Simulation summary

The H interstitial in SrNiGe3 in I4mm, No. 107 was studied in DFT (r2SCAN), where its binding energy of one added H atom equals -0.48 eV, its volume that one added H atom takes up equals 3.9 Å³ and its change of the cell's net moment with one H atom added equals 0.00 μB.
Interstitial H in BaAl11 in I41/amd was studied in DFT (r2SCAN), where its binding energy of one added H atom equals -0.36 eV, its volume that one added H atom takes up equals 1.4 Å³ and its change of the cell's net moment with one H atom added equals 0.00 μB.
Within DFT (r2SCAN), interstitial H in Fe3Ga2 in R-3m is found to have a binding energy of one added H atom of 0.14 eV, a volume that one added H atom takes up of 2.3 Å³, a change of the cell's net moment with one H atom added of -0.23 μB and a net moment lost on adding one H atom of 0.23 μB.
Within DFT (r2SCAN), the H interstitial in Ni31Si12 in P321, No. 150 is found to have a binding energy of one added H atom of -0.32 eV, a volume that one added H atom takes up of 3.4 Å³ and a change of the cell's net moment with one H atom added of 0.00 μB.
Within DFT (r2SCAN), the H interstitial in TiRh4In3 in I4/mmm, No. 139 is found to have a binding energy of one added H atom of -0.35 eV, a volume that one added H atom takes up of 4.1 Å³ and a change of the cell's net moment with one H atom added of 0.00 μB.
The H interstitial in La2Ni4GaSi3 in P-4m2, No. 115 was studied in DFT (r2SCAN) (remark: in a cell of 20 atoms), where its binding energy of one added H atom equals 0.09 eV and its volume that one added H atom takes up equals 3.4 Å³.
Within DFT (r2SCAN), interstitial H in SmCo4B4 in P42/n (remark: 4f moments left out) is found to have a binding energy of one added H atom of -0.53 eV, a volume that one added H atom takes up of 2.6 Å³ and a change of the cell's net moment with one H atom added of 1.08 μB.
Within DFT (r2SCAN), interstitial H in SrCu2Ga in R-3m is found to have a binding energy of one added H atom of 0.41 eV, a volume that one added H atom takes up of 1.9 Å³ and a change of the cell's net moment with one H atom added of 0.00 μB.
Within DFT (r2SCAN), the H interstitial in CaGd4O7 in P-1, No. 2 is found to have a binding energy of one added H atom of -2.01 eV, a volume that one added H atom takes up of 0.5 Å³ and a change of the cell's net moment with one H atom added of -1 μB.
The H interstitial in Cs5Bi4 in C2/m, No. 12 was studied in r2SCAN+rVV10, where its binding energy of one added H atom equals -0.20 eV, its volume that one added H atom takes up equals 14.6 Å³ and its change of the cell's net moment with one H atom added equals 0.65 μB.
Within DFT (r2SCAN), the H interstitial in LuNi4As in Cmmm, No. 65 is found to have a binding energy of one added H atom of 0.17 eV, a volume that one added H atom takes up of 2.8 Å³ and a change of the cell's net moment with one H atom added of 0.00 μB.
The H interstitial in Ti3GaC2 in P6_3/mmc, No. 194 was studied in DFT (r2SCAN), where its binding energy of one added H atom equals -0.03 eV, its volume that one added H atom takes up equals 2.3 Å³ and its change of the cell's net moment with one H atom added equals 0.00 μB.
Within DFT (r2SCAN), the H interstitial in δ-Pd2Al3 in P-3m1, No. 164 is found to have a binding energy of one added H atom of -0.71 eV, a volume that one added H atom takes up of 2.6 Å³ and a change of the cell's net moment with one H atom added of 0.00 μB.
Within r2SCAN+rVV10, the H interstitial in Pd2Sb in Cmc2_1, No. 36 is found to have a binding energy of one added H atom of -0.41 eV, a volume that one added H atom takes up of 4.9 Å³ and a change of the cell's net moment with one H atom added of 0.00 μB.
Within DFT (r2SCAN), the H interstitial in niobium subcarbide (Nb2C) in P-3m1, No. 164 is found to have a binding energy of one added H atom of 0.64 eV, a volume that one added H atom takes up of 2.1 Å³ and a change of the cell's net moment with one H atom added of 0.00 μB.
Interstitial H in VAl5 in P6322 was studied in DFT (r2SCAN), where its binding energy of one added H atom equals -0.24 eV, its volume that one added H atom takes up equals 0.1 Å³ and its change of the cell's net moment with one H atom added equals 0.32 μB.
The H interstitial in PrPdCd in P-62m, No. 189 was studied in DFT (r2SCAN) (remark: 4f moments left out), where its binding energy of one added H atom equals 0.31 eV, its volume that one added H atom takes up equals 3.8 Å³ and its change of the cell's net moment with one H atom added equals 0.00 μB.
The H interstitial in ErNi2Al3 in P6/mmm, No. 191 was studied in DFT (r2SCAN) (remark: 4f moments left out), where its binding energy of one added H atom equals 0.14 eV, its volume that one added H atom takes up equals 1.7 Å³ and its change of the cell's net moment with one H atom added equals 0.00 μB.
Within r2SCAN+rVV10, interstitial H in La4Ge2Bi in I-42d is found to have a binding energy of one added H atom of 0.90 eV and a volume that one added H atom takes up of 5.9 Å³.
The H interstitial in WC-type vanadium mononitride in P-6m2, No. 187 was studied in DFT (r2SCAN) (remark: in a cell of 16 atoms), where its binding energy of one added H atom equals -1.06 eV and its volume that one added H atom takes up equals 2.2 Å³.
Within DFT (r2SCAN), the H interstitial in YMg4Pd in Pmma, No. 51 is found to have a binding energy of one added H atom of 0.56 eV, a volume that one added H atom takes up of -0.4 Å³ and a change of the cell's net moment with one H atom added of 0.00 μB.
Interstitial H in Pd3Sn2P in Cmc21 was studied in DFT (r2SCAN), where its binding energy of one added H atom equals -0.80 eV, its volume that one added H atom takes up equals 5.6 Å³ and its change of the cell's net moment with one H atom added equals 0.00 μB.
Within DFT (r2SCAN), the H interstitial in Gd2PdGe2 in C2/m, No. 12 is found to have a binding energy of one added H atom of 0.72 eV, a volume that one added H atom takes up of 0.3 Å³ and a change of the cell's net moment with one H atom added of 0.79 μB.
Within DFT (r2SCAN), interstitial H in Zr3C2 in R-3m is found to have a binding energy of one added H atom of 1.27 eV, a volume that one added H atom takes up of 0.1 Å³ and a change of the cell's net moment with one H atom added of 3.4 μB.